| compound | case | functional | remark | isotropic Zr-91 hyperfine coupling constant of the atom with the largest spin density, charge state -1 [MHz] |
|---|---|---|---|---|
| (V_O + 2H) defect near the interface of orthorhombic Hf0.5Zr0.5O2(100) on an amorphous SiO2 layer | at a depth of 1.9 Å in amorphous SiO2 from interface 1 | DFT-HSE06 | one site in one model; the passivant doesn't stay bonded at the defect; this method missed its lab check | 83.0 |
| an O vacancy with added 2 H near the interface of orthorhombic Hf0.5Zr0.5O2(100) on amorphous Al2O3 | 0.0 Å into the amorphous Al2O3 from interface 1 | DFT-HSE06 | one site in one model; this method missed its lab check | 92.9 |